Calculated properties

compound  space group  method  result  experimental value
Sc2Ni3Rh3B4  Cmmm  PET-OMat-S (machine-learned potential)  shear modulus (Hill average) 109.4 GPa; Young's modulus (Hill average) 279.8 GPa; highest zone-centre vibration of the computed cell 735.8 cm⁻¹; Poisson's ratio (Hill average) 0.279; longitudinal speed of sound in a polycrystal 6.984 km/s; transverse speed of sound in a polycrystal 3.867 km/s  -
SnGeSi6  Pm  DFT-r2SCAN  density 3.391 g/cm³; mean distance to the nearest neighbour 2.384 Å; lattice constant a 6.531 Å; lattice constant b 3.948 Å; lattice constant c 6.835 Å; β of the conventional cell 90.07 °  -
YTaN2O  Pmc2_1  DFT-PBEsol  transverse speed of sound in a polycrystal 3.408 km/s; elastic Debye temperature 487.2 K  -
MgCdZn2Se4  P3m1  DFT-r2SCAN  hole mass (harmonic mean over directions) 0.423 m_e  -
Mn3NiN  P-4m2  AM05  density of states within about 0.4 eV of the Fermi level 0.959 states/eV per atom; largest spin moment on one atom 2.419 μB  -
ScRhCu4  F-43m  DFT (LDA)  density of states within about 0.2 eV of the Fermi level 0.656 states/eV per atom  -
Sc2IrNi3  R-3m  DFT-PBEsol  lowest optical phonon at the zone centre (negative if imaginary) 89.85 cm⁻¹; resistivity from phonons at 300 K (in the basal plane) 34.07 μΩ cm; resistivity from phonons at 300 K (along c) 35.39 μΩ cm; electron-phonon coupling constant λ 0.426; electrons' mean free path at 300 K 3.616 nm  -
rock-salt CaO  Fm-3m  MS2  theoretical band gap 4.06 eV  band gap = 7.0 eV (NaCl type, approximate value)